First-principles data

According to DFT-HSE06, NaBS<sub>2</sub> (R-3c, No. 167) has a calculated least direct gap of 3.49 eV and a calculated band gap with spin-orbit coupling of 3.48 eV.
At the DFT-HSE06 level, ZrF<sub>4</sub> (P-1, No. 2) shows a calculated least direct gap of 7.90 eV and a calculated band gap with spin-orbit coupling of 7.75 eV.
At the DFT-r2SCAN level, NaCr5S8 (Cm) shows a calculated least direct gap of 1.49 eV.
At the r2SCAN+rVV10 level, RbCuPuTe<sub>3</sub> (Cmcm, No. 63) shows a calculated least direct gap of 0.20 eV and a calculated band gap with spin-orbit coupling of 0.11 eV.
At the DFT-HSE06 level, Ba<sub>2</sub>SrTe<sub>3</sub> (P-3m1, No. 164) shows a calculated least direct gap of 2.84 eV, a calculated band gap with spin-orbit coupling of 2.01 eV and a calculated least direct gap with spin-orbit coupling of 2.56 eV.
At the DFT-HSE06 level, C12H22CoN4O6 (P-1) shows a calculated least direct gap of 4.74 eV.
According to DFT-HSE06, C<sub>7</sub>H<sub>5</sub>ON (P-1, No. 2) has a calculated least direct gap of 4.13 eV and a calculated band gap with spin-orbit coupling of 4.06 eV.
According to DFT-HSE06, TlCrVCl<sub>6</sub> (P-31c, No. 163) has a calculated least direct gap of 1.85 eV and a calculated band gap with spin-orbit coupling of 1.78 eV.
According to DFT-r2SCAN, Rb3Pu(PO4)2 (C2/m) has a calculated least direct gap of 1.25 eV and a calculated band gap with spin-orbit coupling of 1.09 eV.
At the DFT-HSE06 level, Tm<sub>2</sub>SiI<sub>2</sub> (R-3m, No. 166) (remark: 4f levels left out) shows a calculated least direct gap of 0.91 eV.
According to DFT-HSE06, Bi<sub>6</sub>PuO<sub>12</sub> (R-3, No. 148) has a calculated least direct gap of 3.21 eV, a calculated band gap with spin-orbit coupling of 2.63 eV and a calculated least direct gap with spin-orbit coupling of 2.68 eV.
At the DFT-HSE06 level, Y<sub>4</sub>Se<sub>5</sub>S (C2/m, No. 12) shows a calculated least direct gap of 0.99 eV and a calculated band gap with spin-orbit coupling of 0.87 eV.
According to DFT-HSE06, (NO)(BrF<sub>4</sub>) (I4cm, No. 108) has a calculated least direct gap of 3.33 eV and a calculated band gap with spin-orbit coupling of 3.34 eV.
According to DFT-HSE06, Cs2CdCl3F (Immm) has a calculated least direct gap of 5.36 eV and a calculated band gap with spin-orbit coupling of 4.93 eV.
According to DFT-HSE06, CoCr2Ti3(PO4)6 (P1) has a calculated least direct gap of 1.86 eV.
According to DFT-HSE06, (H<sub>3</sub>O)<sub>2</sub>SnCl<sub>6</sub>·8H<sub>2</sub>O (P2<sub>1</sub>/c, No. 14) has a calculated least direct gap of 4.74 eV, a calculated band gap with spin-orbit coupling of 4.65 eV and a calculated least direct gap with spin-orbit coupling of 4.74 eV.
At the DFT-HSE06 level, C<sub>15</sub>H<sub>10</sub>ClFO<sub>3</sub>S (P-1, No. 2) shows a calculated least direct gap of 4.25 eV and a calculated band gap with spin-orbit coupling of 4.21 eV.
According to DFT-HSE06, LiAc<sub>3</sub>Ru<sub>2</sub>O<sub>9</sub> (P-3m1, No. 164) has a calculated least direct gap of 1.06 eV.
At the DFT-HSE06 level, PbMgGe<sub>2</sub>Cl<sub>8</sub> (P-1, No. 2) shows a calculated least direct gap of 4.43 eV, a calculated band gap with spin-orbit coupling of 3.74 eV and a calculated least direct gap with spin-orbit coupling of 3.89 eV.
According to DFT-HSE06, C8H8OS (P21/c) has a calculated least direct gap of 2.78 eV and a calculated band gap with spin-orbit coupling of 2.75 eV.
According to r2SCAN+U, CaNiSi<sub>4</sub>O<sub>10</sub> (P2, No. 3) has a calculated least direct gap of 3.59 eV.
At the DFT-HSE06 level, CsK<sub>2</sub>InO<sub>3</sub> (C2/m, No. 12) shows a calculated least direct gap of 3.61 eV and a calculated band gap with spin-orbit coupling of 3.54 eV.
At the DFT-HSE06 level, C<sub>8</sub>H<sub>16</sub>N<sub>2</sub>O<sub>2</sub>S<sub>2</sub> (P2<sub>1</sub>/c, No. 14) shows a calculated least direct gap of 2.94 eV and a calculated band gap with spin-orbit coupling of 2.94 eV.
According to DFT-HSE06, C<sub>10</sub>H<sub>32</sub>CoN<sub>6</sub>O<sub>16</sub>S<sub>2</sub> (P-1, No. 2) has a calculated least direct gap of 3.57 eV.
According to DFT-r2SCAN, EuCrTeO<sub>6</sub> (P-31c, No. 163) has a calculated least direct gap of 0.09 eV and a calculated band gap with spin-orbit coupling of 0.07 eV.
According to DFT-HSE06, BaEr2CoO5 (Immm) (remark: 4f levels left out) has a calculated least direct gap of 3.22 eV.
According to DFT-HSE06, KCuPO<sub>4</sub> (Cmce, No. 64) has a calculated least direct gap of 4.05 eV.
According to DFT-HSE06, KBaHI<sub>2</sub> (P4/nmm, No. 129) has a calculated least direct gap of 4.08 eV, a calculated band gap with spin-orbit coupling of 3.96 eV and a calculated least direct gap with spin-orbit coupling of 3.96 eV.
At the DFT-HSE06 level, P<sub>2</sub>S<sub>5</sub> (C2/c, No. 15) shows a calculated least direct gap of 2.58 eV and a calculated band gap with spin-orbit coupling of 2.51 eV.
According to DFT-HSE06, Tc<sub>2</sub>O<sub>3</sub>F<sub>2</sub> (P-1, No. 2) has a calculated least direct gap of 2.39 eV.
At the DFT-HSE06 level, Sr3Lu4O9 (R3) shows a calculated least direct gap of 4.97 eV, a calculated band gap with spin-orbit coupling of 4.93 eV and a calculated least direct gap with spin-orbit coupling of 4.93 eV.
According to DFT-HSE06, SbO2F (C2/c) has a calculated least direct gap of 3.42 eV, a calculated band gap with spin-orbit coupling of 3.27 eV and a calculated least direct gap with spin-orbit coupling of 3.42 eV.